Task: estimate the GW (G0W0@r2SCAN) result for monoclinic Ag3In(PO4)2 (C2/m).
Answer: computed minimum vertical gap between the valence and conduction bands 3.89 eV, quasiparticle renormalization factor Z at the VBM 0.78, QP weight at the CBM 0.83, computed SOC-corrected band gap 3.53 eV and computed lowest direct energy gap with spin–orbit effects 3.85 eV

Q: What does hybrid DFT (HSE06) give for monoclinic Cd2PdPuO6 (C2/m)?
A: The computed minimum vertical gap between the valence and conduction bands is 2.04 eV.

Task: estimate the hybrid DFT (HSE06) result for monoclinic Ra3Mg2As4 (C2/m).
Answer: computed minimum vertical gap between the valence and conduction bands 0.30 eV, computed SOC-corrected band gap 0.18 eV and computed lowest direct energy gap with spin–orbit effects 0.27 eV

Task: estimate the hybrid DFT (HSE06) result for monoclinic CaMgPuN3 (P2_1/m).
Answer: computed minimum vertical gap between the valence and conduction bands 0.75 eV

Task: estimate the r2SCAN+U result for monoclinic Li3CoMnO6 (C2).
Answer: computed minimum vertical gap between the valence and conduction bands 0.64 eV

Q: What does hybrid DFT (HSE06) give for cubic Fr2LiYI6 (Fm-3m)?
A: The computed minimum vertical gap between the valence and conduction bands is 4.00 eV, the computed SOC-corrected band gap is 3.77 eV and the computed lowest direct energy gap with spin–orbit effects is 3.77 eV.

Task: estimate the hybrid DFT (HSE06) result for monoclinic Fe3OF5 (C2/m).
Answer: computed minimum vertical gap between the valence and conduction bands 2.20 eV

Task: estimate the hybrid DFT (HSE06) result for Na2SnF6 (P42/mnm).
Answer: computed minimum vertical gap between the valence and conduction bands 7.67 eV, computed SOC-corrected band gap 7.67 eV and computed lowest direct energy gap with spin–orbit effects 7.67 eV

Q: What does hybrid DFT (HSE06) give for Tl2ZrI4Cl2 (C2/m)?
A: The computed minimum vertical gap between the valence and conduction bands is 2.53 eV, the computed SOC-corrected band gap is 2.43 eV and the computed lowest direct energy gap with spin–orbit effects is 2.43 eV.

Task: estimate the hybrid DFT (HSE06) result for trigonal Sn2Sb2Te5 (P-3m1).
Answer: computed minimum vertical gap between the valence and conduction bands 0.44 eV, computed SOC-corrected band gap 0.12 eV and computed lowest direct energy gap with spin–orbit effects 0.12 eV

Task: estimate the hybrid DFT (HSE06) result for triclinic C22H20CoN6O10 (P-1).
Answer: computed minimum vertical gap between the valence and conduction bands 3.12 eV

Q: What does DFT (r2SCAN) give for monoclinic PdRuO4 (P2_1/c)?
A: The computed minimum vertical gap between the valence and conduction bands is 0.20 eV.

Q: What does hybrid DFT (HSE06) give for trigonal Li3CeBi2 (P-3m1)?
A: The computed minimum vertical gap between the valence and conduction bands is 0.77 eV.

Task: estimate the hybrid DFT (HSE06) result for C20H13Cl2N3 (P-1).
Answer: computed minimum vertical gap between the valence and conduction bands 4.02 eV and computed SOC-corrected band gap 3.92 eV

Q: What does r2SCAN+rVV10 give for monoclinic Rb3Ce2TbS6 (C2/m) (remark: 4f levels left out)?
A: The computed minimum vertical gap between the valence and conduction bands is 0.78 eV.

Q: What does hybrid DFT (HSE06) give for cubic LiSc5S8 (F-43m)?
A: The computed minimum vertical gap between the valence and conduction bands is 2.77 eV and the computed SOC-corrected band gap is 2.74 eV.